orthorhombic Hf0.5Zr0.5O2(100) on amorphous SiO2, Zr atom (bonded to 6 O at 2.05 to 2.22 Å and 1 Cl at 2.40 Å; bonded to the added Cl; 1.7 Å into the orthorhombic Hf0.5Zr0.5O2 from the interface) at an O vacancy with added Cl (charge +1; 0.6 Å into the orthorhombic Hf0.5Zr0.5O2 from the interface) in a stack by PBEsol ΔSCF on HSE06 geometries (remark: atoms' shifts narrowly missed their lab check; one small model of the interface; the alloy is an ordered stand-in) -> Zr 3d XPS shift relative to the mean line of pristine orthorhombic Hf0.5Zr0.5O2 0.05 eV, initial-state effect on the Zr 3d core-level shift relative to the mean Zr 3d line of defect-free orthorhombic Hf0.5Zr0.5O2 0.03 eV, final-state (screening) component of the Zr 3d binding-energy shift with respect to the mean peak position inside the orthorhombic Hf0.5Zr0.5O2 without the defect 0.02 eV